Crystal & Space group & System & Theory & Result & lab value \\
\hline
Ni5SiAs & P4/mmm & - & DFT-PBEsol & D(E) averaged from about 0.2 eV below to about 0.2 eV above E_F 0.562 states/eV per atom; Hill-averaged shear modulus G_H 76.07 GPa; modulus of elasticity (Hill average) 203.2 GPa; c11 292.0 GPa; c12 139.7 GPa; c13 183.9 GPa & - \\
AuGaSSe & P63mc & on the lattice of InGaSSe & DFT (LDA) & D(E) averaged from about 0.2 eV below to about 0.2 eV above E_F 0.648 states/eV per atom & - \\
BaAl & Pm-3m & same cell size and shape as BaMg & MS-PBEl & D(E) averaged from about 0.2 eV below to about 0.2 eV above E_F 0.863 states/eV per atom; Fermi-surface average of v_F 5.127 10⁵ m/s & - \\
Ta2NbWRu2 & Cmmm & [001] axis strained uniaxially by +3% & DFT (r2SCAN) & D(E) averaged from about 0.2 eV below to about 0.2 eV above E_F 0.617 states/eV per atom; strain energy E_s 10.68 meV atom⁻¹; uniaxial tensile stress (negative in compression) 7.097 GPa & - \\
ZrMoZn4 & F-43m & - & HSEsol & D(E) averaged from about 0.2 eV below to about 0.2 eV above E_F 0.305 states/eV per atom & - \\
Au4Ag & I4/mmm & - & r2SCAN+D4+SOC & D(E) averaged from about 0.2 eV below to about 0.2 eV above E_F 0.303 states/eV per atom & - \\
LuAl & Pm-3m & +1.6% axial strain along [001] at fixed cross-section & optB86b-vdW & D(E) averaged from about 0.2 eV below to about 0.2 eV above E_F 0.426 states/eV per atom; Fermi-surface average of v_F 6.374 10⁵ m/s; strain energy E_s 1.343 meV atom⁻¹; uniaxial tensile stress (negative in compression) 1.244 GPa & - \\
B20 MnSi & P213 & - & AM05+SOC & D(E) averaged from about 0.2 eV below to about 0.2 eV above E_F 0.737 states/eV per atom; max. atomic spin moment m_s 1.027 Bohr magnetons; largest absolute orbital contribution to an atom's magnetic moment 0.024 Bohr magnetons & ordered moment = 0.4 μB (cubic B20, for Mn, helimagnetic ordered state) \\
Mg3Cu2In & P4/mmm & under biaxial strain of +0.75% in the (001) plane & MS0 & D(E) averaged from about 0.2 eV below to about 0.2 eV above E_F 0.290 states/eV per atom & - \\
Y2SiTe & I4_1/amd & same cell size and shape as Y2SiSe & hybrid DFT (HSE06) & D(E) averaged from about 0.2 eV below to about 0.2 eV above E_F 0.117 states/eV per atom & - \\
CaLaNi2Si4 & Amm2 & +2% biaxial strain in the (100) plane & hybrid DFT (HSE06) & D(E) averaged from about 0.2 eV below to about 0.2 eV above E_F 0.320 states/eV per atom; strain energy E_s 8.834 meV atom⁻¹; avg. in-plane stress (+ = tension) 3.762 GPa & - \\
PbGe4Si & P3m1 & - & DFT (LDA) & D(E) averaged from about 0.2 eV below to about 0.2 eV above E_F 0.124 states/eV per atom & - \\
La2Rh3Au & R-3m & - & DFT (r2SCAN) & D(E) averaged from about 0.2 eV below to about 0.2 eV above E_F 0.624 states/eV per atom; polarization-averaged intraband plasma energy 3.664 eV; bare in-plane plasma frequency ω_p,ab 3.663 eV; c-axis unscreened plasma energy 3.667 eV; (ρλ)_avg over directions 14.90 10⁻¹⁶ Ω m²; resistivity–mean free path product in the basal plane 14.70 10⁻¹⁶ Ω m² & - \\
NiCu5 & P-6m2 & - & DFT (r2SCAN) & D(E) averaged from about 0.2 eV below to about 0.2 eV above E_F 0.447 states/eV per atom; polarization-averaged intraband plasma energy 7.010 eV; bare in-plane plasma frequency ω_p,ab 7.452 eV; c-axis unscreened plasma energy 6.030 eV; (ρλ)_avg over directions 7.283 10⁻¹⁶ Ω m²; resistivity–mean free path product in the basal plane 6.204 10⁻¹⁶ Ω m² & - \\
HfZrSe2Te2 & Cm & under biaxial strain of -1.5% in the (100) plane & HSE06+D3(BJ) & D(E) averaged from about 0.2 eV below to about 0.2 eV above E_F 0.131 states/eV per atom; strain energy E_s 3.836 meV atom⁻¹; avg. in-plane stress (+ = tension) -1.559 GPa & - \\
PtNi5 & P4/mmm & same cell size and shape as CoNi5 & WC & D(E) averaged from about 0.2 eV below to about 0.2 eV above E_F 1.558 states/eV per atom; spin polarization near E_F -71.23 %; max. atomic spin moment m_s 0.676 Bohr magnetons & - \\
Sc4CNO2 & I4/mmm & - & OFR2 & D(E) averaged from about 0.2 eV below to about 0.2 eV above E_F 0.187 states/eV per atom & - \\
Zr2Nb & I4/mmm & - & hybrid DFT (HSE06) & D(E) averaged from about 0.2 eV below to about 0.2 eV above E_F 1.366 states/eV per atom; Fermi-surface average of v_F 3.702 10⁵ m/s & - \\
IrCu2 & C2/m & - & optB88-vdW & D(E) averaged from about 0.2 eV below to about 0.2 eV above E_F 1.233 states/eV per atom & - \\
CaY2InO & P4/mmm & - & DFT-PBEsol & D(E) averaged from about 0.2 eV below to about 0.2 eV above E_F 0.422 states/eV per atom; Hill-averaged shear modulus G_H 56.00 GPa; modulus of elasticity (Hill average) 135.7 GPa; c11 159.9 GPa; c12 47.58 GPa; c13 40.09 GPa & - \\
Nb2PtAu & Cmmm & - & DFT-PBEsol & D(E) averaged from about 0.2 eV below to about 0.2 eV above E_F 0.647 states/eV per atom; Fermi-surface average of v_F 5.112 10⁵ m/s; Hill-averaged shear modulus G_H 101.8 GPa; modulus of elasticity (Hill average) 266.0 GPa; polarization-averaged intraband plasma energy 6.161 eV; (ρλ)_avg over directions 8.623 10⁻¹⁶ Ω m² & - \\
Cu2CdPbS2Te2 & Fmm2 & at 2 GPa & r2SCAN+rVV10 & D(E) averaged from about 0.2 eV below to about 0.2 eV above E_F 0.241 states/eV per atom & - \\
C15 NbCo2 & - & - & optB86b-vdW & D(E) averaged from about 0.2 eV below to about 0.2 eV above E_F 1.602 states/eV per atom & - \\
Nb5V2 & R-3m & - & DFT (LDA) & D(E) averaged from about 0.2 eV below to about 0.2 eV above E_F 1.561 states/eV per atom & - \\